PBEsol run on Al₂AuZr (#123) finished: elastic constant C13 = 88.08 GPa, elastic constant C33 = 193.5 GPa, elastic constant C44 = 78.03 GPa, Drude plasma energy (mean over directions) = 5.093 eV, Drude plasma energy (in the basal plane) = 4.903 eV, Drude plasma energy (along c) = 5.454 eV
vdW-DF3-opt1 run on ZnPd₅P (#123) finished: calculated band gap = 0.00 eV
vdW-DF-cx run on La₂AsBr₂ (#12) finished: volume = 31.9 Å³ per atom
LDA run on half-Heusler IrTiAs finished: volume = 16.5 Å³ per atom
rVV10 run on SiH₃Cl (chlorosilane) (#31) finished: volume = 15.2 Å³ per atom
PBEsol run on InZnMoF₆ (#149) finished: formation energy = -2.06 eV per atom
MACE-MPA-0 (machine-learned potential) run on TlLa₂NaTe₄ (#10) (remark: without LO-TO splitting) finished: highest zone-center phonon = 140 cm⁻¹
PET-MAD-S 1.6+D3(BJ) (machine-learned potential) run on CdSiN₂ (#122), -1.2% biaxial strain in the (001) plane finished: lowest optical phonon at the zone centre (negative if imaginary) = 125.0 cm⁻¹
r²SCAN run on SrCa5O6 (C2/m), -1.5% biaxial strain in the (001) plane, other dimensions held finished: calculated smallest direct gap = 4.316 eV
r²SCAN run on TaZn5 (P-62m) finished: calculated band gap = 0.00 eV
PBEsol run on Ca₂NaPO (#123) (remark: without LO-TO splitting) finished: highest zone-center phonon = 491 cm⁻¹
PBEsol run on InK₂CsCl₆ (#146), +2% biaxial strain in the (0001) plane, other dimensions held finished: static dielectric constant = 6.6
PET-OMAD-S (machine-learned potential) run on FeB-type hafnium monosilicide (#62) (remark: without LO-TO splitting) finished: highest zone-center phonon = 395 cm⁻¹
PET-MAD-S 1.6 (machine-learned potential) run on ordered RbBr₀.₇₅I₀.₂₅ (#65) finished: shear modulus (Hill average) = 6.96 GPa, Young's modulus (Hill average) = 17.45 GPa, Poisson's ratio (Hill average) = 0.254, longitudinal speed of sound in a polycrystal = 2.511 km/s, transverse speed of sound in a polycrystal = 1.442 km/s, elastic Debye temperature = 135.1 K
DD-RSH-CAM run on Zn2Ga3AlO8 (R-3m), -1.5% biaxial strain in the (0001) plane finished: calculated smallest direct gap = 6.787 eV
HSE06 run on tetragonal AGS, -1.2% uniaxial strain along [110] finished: calculated smallest direct gap = 2.229 eV, energy relative to the unstrained cell = 0.657 meV/atom, uniaxial stress, positive in tension = -0.802 GPa; vs experimental value: unstrained AgGaS2 (chalcopyrite, I-42d): band gap = 2.64 eV (298 K, direct)
LDA (VWN) run on ZrNbW2Ge2 (P4mm) finished: calculated band gap = 0.00 eV
r2SCAN+rVV10 run on K₃HCl₂ (#164), on the lattice of Rb3HCl2 finished: calculated band gap = 3.57 eV
r²SCAN run on In₂B₅P₃As₄ (#160) finished: calculated band gap = 0.00 eV
vdW-DF-C09 run on Ba₂SF₂ (#164) finished: lowest optical phonon at the zone centre (negative if imaginary) = 78.01 cm⁻¹
r²SCAN run on V₃NbTa (#8) finished: lattice constant a = 9.885 Å, lattice constant b = 3.122 Å, lattice constant c = 6.853 Å, density = 9.284 g/cm³, mean distance to the nearest neighbour = 2.609 Å, β of the conventional cell = 133.8 °
PBEsol run on PdLi₅ (#189) finished: volume = 15.7 Å³ per atom
BEEF-vdW run on PtBa₂H₄ (#139), on the lattice of Sr2PtH4 finished: calculated band gap = 1.89 eV
PBEsol run on ordered Mg₀.₈Zn₀.₂O (#87), +0.5% biaxial strain in the (100) plane (remark: without LO-TO splitting) finished: highest zone-center phonon = 521 cm⁻¹